Calculated properties

Q: What does rev-vdW-DF2 give for H adatom on clean Cu(111) (coverage of 1.14 nm⁻²)?
A: The shortest adsorbate–surface H–Cu distance is 1.74 Å.

Q: What does ωB97M-V//ωB97X-D3(BJ) give for gaseous CaH2 (name: calcium dihydride)?
A: The Ca-centred 4s character of the orbital holding the additional electron in the structurally relaxed anion is 41 %, the H-centred 1s character of the orbital holding the additional electron in the structurally relaxed anion is 14 %, the portion of the geometry-optimised anion's extra-electron orbital falling outside the shells occupied in the free atoms is 45 % and the rms radius of the anion orbital holding the extra electron after geometry relaxation is 3.2 Å.

Task: estimate the RPBE//rev-vdW-DF2 result for Ru(CH₂CHCHCH₂)(CO)₃(g) + 4 O₂(g) → Ru(s) + 4 CO₂(g) + 3 CO(g) + 3 H₂(g) (remark: this method missed its lab check, putting depositions too far uphill).
Answer: reaction energy (electronic) -13.44 eV, free energy change of the reaction at 200 °C, 1 bar of each gas -16.99 eV, free energy change of the reaction at 300 °C, 1 bar of each gas -17.61 eV and free energy change of the reaction at 400 °C, 1 bar of each gas -18.23 eV

Task: estimate the ωB97X-D3(BJ) result for gaseous GaH2(PH3)⁻ (singlet, anion of: dihydrido(phosphine)gallium).
Answer: Ga–H interatomic distance (central atom to ligand) 1.681 Å, interatomic distance d(Ga-P) 2.547 Å, hydrogen–gallium–hydrogen angle 98 deg, narrowest H–Ga–P angle 88 deg and maximum H-Ga-P angle 90 deg

Task: estimate the G0W0 from r2SCAN + r2SCAN+rVV10 relaxation energies result for Clᵢ in ordered In₀.₇₅Al₀.₂₅As (P-43m, no. 215) (alloy with ordered site occupancies) (remark: a lower state may be missing; spin-orbit coupling matters here, and is left out; not converged with the cell's size; not checked against measurements).
Answer: (-/+) transition level above the valence band 0.89 eV

Q: What does LC-ωPBE-D3(BJ)/SMD//B3LYP-D4 give for the Si-O bond-breaking step in PSG wet etching by aqueous HF (cluster model Si(OH)₃-OPO(OH)₂) (3 extra explicit H2O, [etchant] = 1 M, associative alternative to the lowest pathway found) (remark: this method missed its lab check)?
A: The Δ‡G at 25 °C (greatest increase from the reactants or any preceding local minimum) is 43.5 kJ mol⁻¹.

Task: estimate the PBEsol ΔSCF on r2SCAN+rVV10 geometries result for a surface Si atom (bonded to 4 Ti, and to Ge of the adsorbate; 0.1 Å above the adsorbate-free surface's top heavy atom) beside reacted GeH4 (split into GeH3 (on Si and Ti) and H (on Si and Ti)) on clean C54-TiSi₂(001) slab (surface coverage 0.64 nm⁻²) (remark: its lab check passed, but had no case like this; the thin slab distorts; the surface is metastable, as it has a lower form; other products may be lower).
Answer: Si 2p3/2 binding energy (referenced to the Fermi level, calibrated to one measured line) 99.50 eV and binding energy offset of the silicon 2p3/2 photoemission peak from the substrate's own peak 0.34 eV

Q: What does B3LYP-D4/C-PCM give for the first transition state in the aqueous cleavage of the Si-O bond of Si(OH)F2-OH by acid hydrolysis with H3O⁺ (3 further explicit waters, etchant at 1 mol/L, associative path; at this point: Si-O forms)?
A: The silicon–oxygen separation along the bond to the leaving group is 1.641 Å, the unsigned wavenumber of the imaginary mode is 57 1/cm, the forming Si–O bond distance is 2.403 Å and the attack angle relative to the bond to the leaving group is 81 deg.